Simulation summary

Formula	System	Method	Remark	Result
wurtzite AlN with Mg on 12.5% of the cation sites and Zr on 12.5% of the cation sites, with the dopants filling adjacent basal planes in turn	stress-free, Al36Mg6Zr6N48 cell	PBEsol	the same calculation in r2SCAN+rVV10 missed its lab check	optical dielectric constant normal to the c-axis 5.31; high-frequency dielectric constant parallel to the c axis 5.33
corundum (Al2O3)	chromium dopant on an aluminum site, charge 0, spin 3/2, about C3 symmetry, nucleus: Al with 6 O at 1.85 to 1.99 Å, 2.64 Å from the atom with the most spin	PBEsol on HSE06 geometries	-	²⁷Al quadrupolar coupling constant 2.74 MHz; atomic spin population (Voronoi partitioning) 0.004 electrons